## ScPt5In2 in I4/mmm
PET-OMat-S (machine-learned potential) results
shear modulus (Hill average): 62.99 GPa
Young's modulus (Hill average): 168.0 GPa
elastic constant C11: 230.1 GPa
elastic constant C12: 126.2 GPa
elastic constant C13: 142.8 GPa
elastic constant C33: 231.2 GPa

## Ta2SnS2Se4 in P3m1
r²SCAN+D3(BJ) results
density of states within about 0.2 eV of the Fermi level: 0.529 states/eV per atom

## Al4InP4As in I-4
MACE-MPA-0 (machine-learned potential) results
formation energy: -0.52 eV/atom

## MnP-type MoAs in Pnma
WC results
density of states within about 0.2 eV of the Fermi level: 0.608 states/eV per atom

## Ir5Ta4As5 in I-4
DFT-r2SCAN results
volume: 19.0 Å³/atom

## Ga3Al2N3As2 in C2, under biaxial strain of +1.5% in the (001) plane
DFT-PBEsol results
energy relative to the unstrained cell: 4.251 meV/atom
mean in-plane stress, positive in tension: 3.100 GPa

## ScTe2 in Immm, under uniaxial strain of +0.5% in the [010] direction
DFT-r2SCAN results
longest distance from Sc to its first shell of neighbours: 3.198 Å
mean transverse strain: -0.106 %

## Al4NiCo5Ti2 in I4/mmm
r²SCAN+rVV10 results
calculated band gap: 0.00 eV

## Hf2ReS3Se3 in Cm, +1% biaxial strain in the (001) plane
vdW-DF-C09 results
density of states within about 0.2 eV of the Fermi level: 0.236 states/eV per atom

## FePdCo4 in Pmm2
MACE-MPA-0 (machine-learned potential) results
shear modulus (Hill average): 76.97 GPa
Young's modulus (Hill average): 200.3 GPa
Poisson's ratio (Hill average): 0.301
longitudinal speed of sound in a polycrystal: 5.446 km/s
transverse speed of sound in a polycrystal: 2.904 km/s
elastic Debye temperature: 421.1 K

## C5H13Cl3N2Cd in P21, fixed C5H13Cl3N2Zn cell
r²SCAN+D3(BJ) results
electron effective mass: 1.38 m_e

## TiZr3Se8 in Cmmm, under uniaxial strain of +3% in the [010] direction
DFT-HSE06 results
longest distance from Ti to its first shell of neighbours: 2.774 Å
mean transverse strain: -0.446 %

## Zr2Si in P4/nmm
DFT-HSE06 results
calculated band gap: 0.00 eV
observed: Zr2Si (tetragonal, I4/mcm): band gap = 0 eV (metallic, no gap)

## Al5PSb4 in R3m, under biaxial strain of +1.5% in the (0001) plane
DFT-PBEsol results
remark: doubtful: the gap is so narrow that the bands may be inverted
electron effective mass: 0.12 m_e

## Cr2Pd3Pt3 in Fmmm, spins alternating (001) planes
DFT-r2SCAN results
density of states within about 0.4 eV of the Fermi level: 1.176 states/eV per atom
largest spin moment on one atom: 3.311 μB

## AlIn2PAs2 in Pm, under uniaxial strain of +1% in the [001] direction
DFT-r2SCAN results
volume: 25.7 Å³/atom

## LaNi in Cmcm, -1% biaxial strain in the (001) plane
DFT-r2SCAN results
longest distance from La to its first shell of neighbours: 3.192 Å
strain normal to the (001) plane: 1.284 %

## IrSr2H5 in I4mm
MACE-MPA-0 (machine-learned potential) results
shear modulus (Hill average): 25.36 GPa
Young's modulus (Hill average): 64.78 GPa
elastic constant C11: 77.23 GPa
elastic constant C12: 33.93 GPa
elastic constant C13: 30.51 GPa
elastic constant C33: 91.98 GPa

## NaAs3O4I2 in Amm2
DFT-r2SCAN results
hole mass (harmonic mean over directions): 0.576 m_e

## VZr3CN3 in P4/mmm
DFT-PBEsol results
remark: not the ground state
volume: 11.3 Å³/atom

## AlTi3 in P63/mmc, under biaxial strain of -1.2% in the (10-10) plane
r²SCAN+D3(BJ)-ATM results
energy relative to the unstrained cell: 3.355 meV/atom
mean in-plane stress, positive in tension: -2.855 GPa

## Hf3B2N in P-3m1, under uniaxial strain of -1.2% in the [0001] direction
SCAN+rVV10 results
calculated band gap: 0.00 eV

## NiVGe in I4/mmm
SevenNet-l3i5 (machine-learned potential) results
formation energy: -0.25 eV/atom

## Zn3HgBe3Te7 in R3m
DFT-r2SCAN results
hole mass (harmonic mean over directions): 0.384 m_e